Formula, Symmetry, System, Theory, Remark, Result
Sm₄Sr₅K₃AsS₁₁, "Pmma, orthorhombic", -, HSE06 hybrid DFT, 4f levels left out, calculated band gap 1.9 eV
MgSe, "Pm3̄n, cubic", -, r2SCAN meta-GGA, -, magnetic moment 0.0 μB/atom
Be₄Zn₂CdMgTe₈, "P1, triclinic", -, r2SCAN meta-GGA, -, calculated band gap 2.4 eV
MoP, P-6m2, face: (0 0 1), r2SCAN meta-GGA, -, mean surface energy of the equilibrium shape 2.20 J/m²; flatness of the equilibrium shape 1.02; elongation of the equilibrium shape 1; sphericity of the equilibrium shape 0.95; formation energy of a 5 nm particle -0.460 eV per atom; share of the equilibrium shape on {0001} 3 %
In₂Ni, "Fddd, orthorhombic", -, r2SCAN meta-GGA, -, density 8.74 g/cm³; energy above competing phases 35 meV/atom; cohesive energy 3.31 eV/atom; states at Fermi level 0.36 per eV per atom
Sn₃PbO₈, "Cmmm, orthorhombic", -, G0W0 with the Wannier-Mott model (from r2SCAN), with the binding by the Wannier-Mott model, calculated optical gap by G0W0 and the Bethe-Salpeter equation 2.03 eV; energy of the lowest direct exciton by G0W0 and the Bethe-Salpeter equation 2.03 eV
ScMg₂CuTe₄, "I4̄, tetragonal", -, r2SCAN+rVV10, -, shear modulus 12 GPa; Young's modulus 32 GPa
Mo₆LaS₈, "R3̄, rhombohedral", -, r2SCAN meta-GGA, -, bulk modulus 89 GPa